Computed values

missing O atom with N added, near the boundary of amorphous Al2O3 on amorphous InGa3Zn2O8, depth in a-InGa3Zn2O8 = 1.1 Å, relative to interface 1 by HISS (remark: one site in one model; a metastable level in HSE06; the same calculation in HSE06 missed its lab check) -> (0/-1) charge transition level above the VBM of amorphous InGa3Zn2O8 2.34 eV
W substituting for Ga, with H added, near the a-HfO2/a-InGa3Zn2O8 interface, depth in a-InGa3Zn2O8 = 5.8 Å, relative to interface 1 by r2SCAN (remark: one site in one model; one charge is only metastable; the glass itself may hold the carrier; includes a wider rearrangement of the stack; the same calculation in HSE06 missed its lab check) -> (+4/+3) charge transition level above the VBM of amorphous InGa3Zn2O8 1.97 eV